Calculated properties

Crystal	Space group	Case	Functional	Remark	Result
VTe	Cmcm	-	DFT-HSE06	-	computed band gap E_g 0.4 eV
In7NP3As3	Imm2	(001) in-plane biaxial strain of +1.5%	DFT-PBEsol	-	volume per atom 25 Å³/atom
GaAlSb2	P3m1	-	DFT-PBEsol	-	volume per atom 29 Å³/atom
NiCu3	Cmmm	-	DFT-PBEsol	-	density of states within about 0.2 eV of the Fermi energy 0.508 states/eV per atom; average Fermi velocity 5.475 10⁵ m/s
ordered Ga2Se1.5Te1.5	C2	-	DFT-PBEsol	-	volume per atom 28 Å³/atom
TcO3	Pm-3m	-	DFT-PBE	doubtful	average nearest-neighbour interatomic distance 1.880 Å; Tc-site bond length averaged over the 6 nearest neighbours 1.880 Å
MoSeTe	-	two-dimensional structure	DFT (LDA)	doubtful	ionization energy 5.1 eV
ordered Ge0.25Si0.75O2	P321	-	DFT-PBEsol	-	density 2.415 g cm⁻³; average nearest-neighbour interatomic distance 1.626 Å; unit-cell edge length a 5.083 Å; unit-cell parameter c 17.51 Å